Computed values

At the HISS level, Pd on the Hf site (PdHf) in m-HfO2 (net spin moment: 1 μB for charge +1, 0 μB for charge 0) (remark: such values missed their lab check) shows a vertical PL energy, conduction band electron captured by the defect at q = +1 of 4.39 eV.